DFT results

We ran r2SCAN+rVV10//rev-vdW-DF2 on solid B3N9Cl6 (SMILES N#[N+]N1[B-](Cl)(Cl)N([N+]#N)[B-](Cl)(Cl)N([N+]#N)[B-]1(Cl)Cl) (molecular crystal, space group P21/c, 4 formula units per primitive cell) (remark: the same calculation in rev-vdW-DF2 missed its lab check on differences between like compounds) and found that its static energy of sublimation ΔE_sub, phonons and molecular vibrations excluded is 107.0 kJ/mol and its ΔH_sub(298 K) is 102.1 kJ/mol.

We ran PBE0-D4//rev-vdW-DF2 on solid Fe(C11H16N)2 (C11H16N has SMILES c1cc[c-](CN2CCCCC2)c1) (molecular crystal, space group P21/c, 2 formula units per primitive cell) (remark: the same calculation in rev-vdW-DF2 missed its lab check on differences between like compounds) and found that its static energy of sublimation ΔE_sub, phonons and molecular vibrations excluded is 130.3 kJ/mol, its ΔH_sub(298 K) is 126.1 kJ/mol and its D4 London dispersion contribution to the sublimation energy (no vibrations) is 136.5 kJ/mol.